{"compound": "thermal ALD of ScSi on Sc/Si-terminated ScSi(010) (axes c < a < b) from ScCp2Cl, then SiH3N(CH3)2", "system": "doses: 10 Pa for 2 s then 100 Pa for 10 s, with 5 s purges", "method": "a mean-field microkinetic model on optB88-vdW//rev-vdW-DF2 (worse than guessing on published processes)", "remark": "this model missed its lab check; the model has no silicide that is richer in Si; the model has no sink for the precursor's carbon, so any that stays limits growth; no growth of ScSi, with solid SiC favoured; that may be false, as this functional puts deposition too far uphill; not yet steady", "net Sc GPC at 300 °C [atoms/nm²]": 0.00}